Computed values

PBEsol run on Zn4 cluster adsorbed on clean ZrN(100), unreacted with the surface (remark: the same calculation in r2SCAN+rVV10 missed its lab check) finished: energy change on going from the flat-lying to the heaped or upright form = 0.32 eV
rev-vdW-DF2 run on a 5-atom Bi cluster on bare β-Si3N4(0001), unreacted with the surface (remark: the same calculation in r2SCAN+rVV10 missed its lab check; the surface is metastable, as it has a lower form) finished: energy change on going from the flat-lying to the heaped or upright form = 0.48 eV
PBEsol run on supported In_3 cluster on 1L HfS2 (1T polytype), unreacted with the surface (remark: the same calculation in r2SCAN+rVV10 missed its lab check) finished: energy change on going from the flat-lying to the heaped or upright form = 0.95 eV
HSE06+D3(BJ)//r2SCAN+rVV10 run on a 4-atom Mn cluster on a free monolayer of MoS2, with one top S in 16 missing, unreacted with the surface (remark: the same calculation in r2SCAN+rVV10 missed its lab check; its magnetic state differs between methods; the flat form isn't level) finished: energy change on going from the flat-lying to the heaped or upright form = 1.14 eV
PBEsol run on Au_6 on F-terminated TiN(111), F filling every site of the next N layer, unreacted with the surface (remark: the same calculation in r2SCAN+rVV10 missed its lab check; a larger cell may hold a lower, longer shape; an idealized termination) finished: energy change on going from the flat-lying to the heaped or upright form = 0.00 eV
PBEsol run on Bi3 adsorbed on clean wurtzite ZnO(10-10), unreacted with the surface (remark: the same calculation in r2SCAN+rVV10 missed its lab check) finished: energy change on going from the flat-lying to the heaped or upright form = 0.95 eV
PBEsol run on Mg3 cluster adsorbed on clean GaAs(110), unreacted with the surface (remark: the same calculation in r2SCAN+rVV10 missed its lab check; may include a change of the surface itself; the flat form isn't level) finished: energy change on going from the flat-lying to the heaped or upright form = 1.59 eV
HSE06+D3(BJ)//r2SCAN+rVV10 run on Mn_4 cluster on α-cristobalite SiO2(101) (2.4 OSiMe3/nm², 2.4 OH/nm²), unreacted with the surface (remark: the same calculation in r2SCAN+rVV10 missed its lab check; may include a change of the surface itself; an atom lies within the surface; rests on an intact structure that is metastable against reacting with the surface; the flat form may be barely stable, or a saddle; its magnetic state differs between methods; the flat form isn't level) finished: energy change on going from the flat-lying to the heaped or upright form = -1.47 eV
RPBE run on a 4-atom Au cluster on bare RuAl(110), unreacted with the surface (remark: the same calculation in r2SCAN+rVV10 missed its lab check; a larger cell may hold a lower, longer shape) finished: energy change on going from the flat-lying to the heaped or upright form = 0.43 eV
r2SCAN+rVV10 run on 4-atom Ir nucleus on F-covered α-Al2O3(0001) with an areal density of 15.3 bridging F atoms per nm², unreacted with the surface (remark: this method missed its lab check) finished: energy change on going from the flat-lying to the heaped or upright form = 0.05 eV
r2SCAN+rVV10 run on 6-atom Cu cluster on the bare m-WO3(001) surface, unreacted with the surface (remark: this method missed its lab check; the flat form isn't level) finished: energy change on going from the flat-lying to the heaped or upright form = -0.71 eV
RPBE run on 4-atom manganese cluster supported on bare β-Mo2N(001), unreacted with the surface (remark: the same calculation in r2SCAN+rVV10 missed its lab check; its magnetic state differs between methods) finished: energy change on going from the flat-lying to the heaped or upright form = 0.93 eV